Simulation summary

compound	symmetry	method	directionally averaged hole effective mass (harmonic mean) [m0]
1T-SnSe2	P-3m1	r2SCAN+D3(BJ)	0.928